Simulation summary

BaSrRu2O6 in Imm2, -0.8% biaxial strain in the (001) plane / PBE / cell volume per atom 12.8 Å³ per atom
monoclinic Mn3Co2Pt5 in P2/m, sheared by +3.38% between the [001] and [010] axes / PBE / net magnetic moment μ 1.65 μB/atom